Calculated properties

compound, symmetry, case, functional, result
CrOBr, -, 2D sheet, GGA-PBE, magnetic moment 1.00 μB per atom
TiHfCN, R3m, "neutral H at an interstitial site (H_i), periodic cell with 28 atoms", GGA-PBEsol, density of states within about 0.4 eV of the Fermi level 0.286 states/eV per atom
ZrOs, Pm-3m, -, DFT-LDA, density of states within about 0.2 eV of the Fermi level 0.210 states/eV per atom; mean Fermi velocity 8.916 10⁵ m/s
ordered Sc0.5In0.5N, P3m1, "(11-20)-oriented surface, 8.9 Å thin film", r²SCAN, mean distance to the nearest neighbour 2.074 Å; distance between the film's outermost nuclei 7.122 Å; shortest distance between two atoms 2.003 Å